Computed values

Formula  Symmetry  Theory  Result
CoPtGe$_2$  P2$_1$/m  r2SCAN meta-GGA  average Bader volume of Co 11.7 Å³; average Bader volume of Pt 19.0 Å³; average Bader volume of Ge 13.8 Å³
Ho$_3$(SeO$_3$)$_4$F  P6$_3$mc  r2SCAN meta-GGA  average Bader volume of Ho 12.4 Å³; average Bader volume of Se 18.2 Å³; average Bader volume of O 14.2 Å³; average Bader volume of F 12.1 Å³